Calculated properties

Nb_Al in NiAl(100) (Al-terminated, top-plane site) by rev-vdW-DF2 => height of Nb relative to the top atomic plane of the clean surface 0.31 angstrom, Nb displacement from the ideal lattice site 0.31 angstrom, distance between Nb and the closest Ni atom 2.64 angstrom, distance between Nb and the closest Al atom 2.83 angstrom, AIM atomic charge q_Nb 0.52 e, maximum relaxation distance of any host atom 0.09 angstrom
substitutional niobium impurity on a host site 4.5 Å below the stepped (211) face of rhodium by rev-vdW-DF2 => height of Nb relative to the top atomic plane of the clean surface -4.53 angstrom, Nb displacement from the ideal lattice site 0.02 angstrom, distance between Nb and the closest Rh atom 2.68 angstrom, AIM atomic charge q_Nb 1.38 e, maximum relaxation distance of any host atom 0.06 angstrom
Nb_Rh in RhAl(110) (Al/Rh-terminated, site depth 2.3 Å) by rev-vdW-DF2 => height of Nb relative to the top atomic plane of the clean surface -1.80 angstrom, Nb displacement from the ideal lattice site 0.46 angstrom, distance between Nb and the closest Rh atom 2.53 angstrom, distance between Nb and the closest Al atom 2.73 angstrom, AIM atomic charge q_Nb 0.57 e, maximum relaxation distance of any host atom 0.47 angstrom